{"compound": "polar o-phase (Pca21) HfO2 (010) film with 6 layers of metal ions and vacuum on both sides", "system": "polar along c, each face carrying 3 H2O per 26 Å² surface cell", "method": "one-shot HSE06 on r2SCAN+rVV10 orbitals and geometries", "remark": "this method missed its lab check; some molecules are loosely bound and turn easily; sensitive to the arrangement of H; the k-mesh can miss a band edge", "ionization energy (IE) from the bulk VBM to the higher of the two faces' vacuum levels [eV]": 7.22, "ionisation energy from the bulk band edge (face with the lower vacuum level) [eV]": 7.17}
{"compound": "a free-standing (001) film of 6 cation layers cut from polar orthorhombic (Pca21) ZrO2", "system": "polar axis c, 1×2 cell, with 3 × (OH⁻ added on the positive face and H⁺ added on the negative face) per 53 Å² cell", "method": "HSE06 on r2SCAN+rVV10 geometries", "remark": "this method missed its lab check; sensitive to the arrangement of H; the k-mesh can miss a band edge", "bulk-based ionization potential (IP) of the positive polar face [eV]": 8.01, "ionisation energy I from bulk Ev at the surface with negative bound charge [eV]": 7.44}